With RPBE-D3//r²SCAN+rVV10, we obtain for SiH2 on hydroxylated α-quartz SiO2(0001) with 9.7 geminal (Q2) silanols per nm² (coverage 0.70 per nm², intact) (remark: the same calculation in r2SCAN+rVV10 missed its lab check) an adsorption energy (negative if bound) of -0.86 eV. Calculations on the reaction SiCl4(g) → SiCl3* + Cl* (dissociative adsorption) at the two atoms of one dimer (bare Ge and bare Ge) on H/Si(001)-(2×1), H-covered everywhere but the reaction site (2.36 nm² cell) with transition-state theory on HSE06-D3(BJ)//r²SCAN+rVV10 with a ωB97M-V cluster correction (remark: r2SCAN+rVV10 missed its lab check on barriers) yield a log10 of the rate constant of crossing the barrier in s⁻¹ (from the adsorbed state, 800 °C) of 9.1 and a log10 of the rate constant of crossing the barrier in s⁻¹ (from the adsorbed state, 1000 °C) of 9.5. Calculations on an O atom (bonded to 1 In and 3 Zn at 1.95 to 2.27 Å) (the higher in coupling of 2 such) in amorphous In-Zn-O with In:Zn = 1:2 (defect-free, quenched sample 2) with DFT (r2SCAN) (remark: such values missed their lab check; a learned potential made the glass) yield a quadrupole coupling C_Q of ¹⁷O of -2.28 MHz and a field-gradient asymmetry η of 0.38. With HSE06-D3(BJ)//r²SCAN+rVV10, we obtain for the reaction Cl* + Si2H6 → SiH3* + SiH3Cl on Si(100)-(2×1), with one Cl on each dimer atom (1.18 nm² cell) (remark: r2SCAN+rVV10 missed its lab check on barriers; a higher saddle may lie on the way; the saddle covers only part of the step) a transition-state energy (relative to the separated reactants) of 2.03 eV. With transition-state theory on r²SCAN+rVV10, we obtain for the reaction Hf(NMe2)4 → Hf(NMe2)3* + NMe2* (Hf(NMe2)4 = tetrakis(dimethylamido)hafnium) at a full inhibitor layer of butanethiol (bound by BuSH → C4H9S* + ½ H2; 6.1 per nm²), less one molecule per cell, on bare copper(111) (1.48 nm² cell, gas at 10 Pa) (remark: not checked against measurements; a surface atom is drawn up, over an unknown barrier; from a constrained structure, not a true saddle; its electronic state is in doubt; with estimated vibrations) a log10 of the prefactor of the reaction from the adsorbed state in s⁻¹ (250 °C) of 9.9 and a log10 of the rate constant of the reaction from the adsorbed state in s⁻¹ (250 °C) of -33.4. Calculations on a 2-atom Ni cluster on hydroxylated α-Al2O3(0001), with 15.3 bridging OH per nm² (unreacted with the surface) with HSE06+D3(BJ)//r²SCAN+rVV10 (remark: the same calculation in r2SCAN+rVV10 missed its lab check; may include a change of the surface itself) yield an energy of the heaped or upright form less the flat-lying form of -0.19 eV. Calculations on wurtzite Al0.67Sc0.33N with Zn on 2.08% of the cation sites and Hf on 2.08% of the cation sites (stress-free, one quasi-random Al30Sc16HfZnN48 cell, single domain) with r²SCAN+rVV10 yield a clamped-ion piezoelectric constant e33 of -0.52 C/m², an internal-strain part of the piezoelectric constant e33 of 3.15 C/m² and a clamped-ion elastic constant C33 of 359 GPa. Calculations on the reaction aniline → C6H6N* + H* (by C-H scission, on the surface's metal atoms) on bare TiN(100) surface (1.16 nm² cell, gas at 10 Pa) with transition-state theory on optB88-vdW//r²SCAN+rVV10 (remark: r2SCAN+rVV10 missed its lab check on sticking probabilities; assumes that the H is carried off) yield a log10 of the net rate per site in s⁻¹, ignoring competing reactions (150 °C) of -4.1, a log10 of the net rate per site in s⁻¹, ignoring competing reactions (250 °C) of -2.5, a log10 of the net rate per site in s⁻¹, ignoring competing reactions (350 °C) of -2.2 and a log10 of the net rate per site in s⁻¹, ignoring competing reactions (450 °C) of -2.0. Calculations on the gas-phase reaction PdCp(allyl) + NH3 → Pd(allyl)(NH2) + CpH with PBE0-D3(BJ) yield a magnitude of the transition state's imaginary frequency of 531 cm-1, a N-H distance in the transition state (breaking bond) of 1.570 Å, a Pd-C distance in the transition state (breaking bond) of 3.134 Å, a C-H distance in the transition state (forming bond) of 1.218 Å and a Pd-N distance in the transition state (forming bond) of 2.050 Å. Calculations on the aqueous equilibrium [SbF3(OH)]⁻ + H2O ⇌ [SbF3(OH)2]²⁻ + H⁺ with LC-ωPBE-D3(BJ)/SMD//B3LYP-D4 with no outer waters and a literature proton hydration energy (remark: the same calculation in ωB97M-V/SMD missed its lab check; the method's mean absolute error on like measurements is 4.1 log units) yield a pKa at 25 °C of 21.7. Calculations on polar o-Hf0.5Zr0.5O2 with 3.12% of the cations replaced by Ba and 1.56% of the O sites left vacant as compensation (stress-free, one quasi-random Zr16Hf15BaO63 cell) with DFT-PBEsol (remark: not checked against measurements) yield a lattice constant a of 5.262 Å, a lattice constant b of 5.037 Å and a lattice constant c of 5.084 Å. With LAK on r²SCAN geometries, we obtain for an O atom (bonded to 1 In, 1 Ga and 1 Zn; 2.89 Å from the defect) at an O vacancy (charge 0; the missing O was bonded to 2 Ga and 1 Zn; nearest metals Ga at 1.4 Å, Ga at 1.6 Å, Zn at 1.7 Å, Ga at 3.1 Å and Ga at 3.5 Å) in amorphous InGaZnO_x (In/Ga/Zn molar ratio 1/1/4) (remark: such values missed their lab check; a learned potential made the glass; the sign means little, as η is near 1) a quadrupole coupling C_Q of ¹⁷O of -3.07 MHz.